DFT results

Crystal; Space group; System; Method; Remark; Result
Cu6PtGa; P4/mmm; -; DFT (PBE); -; DOS near EF (about ±0.2 eV) 0.356 states/eV per atom
Pt2PdNiSi4; Pm; -; DFT (PBE); -; DOS near EF (about ±0.2 eV) 0.298 states/eV per atom
Fe2Pt3Ni3; Pmm2; +2.4% biaxial strain in the (001) plane, other dimensions held; DFT (PBEsol); doubtful; DOS near EF (about ±0.2 eV) 0.770 states/eV per atom
LaB6 (lanthanum hexaboride); Pm-3m; -2% biaxial strain in the (111) plane; DFT (PBEsol); -; "DOS near EF (about ±0.2 eV) 0.132 states/eV per atom; ΔE vs. the undeformed cell 8.856 meV atom⁻¹; direction-averaged in-plane stress σip (positive for tension) -6.904 GPa"
TaGeSi; P3_212; -; DFT (PBE); -; DOS near EF (about ±0.2 eV) 0.364 states/eV per atom
TaSnSe4; P-3m1; -; DFT-LDA; -; DOS near EF (about ±0.2 eV) 0.344 states/eV per atom
face-centered cubic copper; -; +2.4% uniaxial strain along [111], other dimensions held; DFT (PBEsol); -; "DOS near EF (about ±0.2 eV) 0.301 states/eV per atom; mean Fermi velocity ⟨vF⟩ 10.81 10⁵ m/s; ΔE vs. the undeformed cell 3.200 meV atom⁻¹"
Co3NiSi4; R3; +1.5% biaxial strain in the (0001) plane; optB88-vdW; -; DOS near EF (about ±0.2 eV) 0.388 states/eV per atom
B2 IrAl; Pm-3m; at 1.5 GPa; r2SCAN meta-GGA; doubtful; DOS near EF (about ±0.2 eV) 0.228 states/eV per atom
VNbTa2Si2; Amm2; at 6 GPa; DFT (PBE); -; DOS near EF (about ±0.2 eV) 0.557 states/eV per atom
alpha-tantalum; -; +1.6% uniaxial strain along [110]; MS2; -; "DOS near EF (about ±0.2 eV) 1.345 states/eV per atom; mean Fermi velocity ⟨vF⟩ 5.893 10⁵ m/s"
TiNbCo4Al2; Pmm2; +2% uniaxial strain along [001], other dimensions held; RPBE; -; DOS near EF (about ±0.2 eV) 0.966 states/eV per atom
CoNiCu; C2; -3% biaxial strain in the (010) plane; AM05; -; "DOS near EF (about ±0.2 eV) 1.165 states/eV per atom; near-EF spin polarization -72.05 %; maximum spin magnetic moment on a single atom 1.532 μ_B; ΔE vs. the undeformed cell 26.64 meV atom⁻¹; direction-averaged in-plane stress σip (positive for tension) -13.83 GPa"
B2 CoAl; Pm-3m; -; r2SCAN meta-GGA; -; "DOS near EF (about ±0.2 eV) 0.372 states/eV per atom; mean Fermi velocity ⟨vF⟩ 3.416 10⁵ m/s"
Sn4Se3Te; Pm; on the lattice of Ge4Se3Te; rev-vdW-DF2; -; DOS near EF (about ±0.2 eV) 0.070 states/eV per atom
W4Cr2CN; P-3m1; -; PW91; doubtful; DOS near EF (about ±0.2 eV) 0.710 states/eV per atom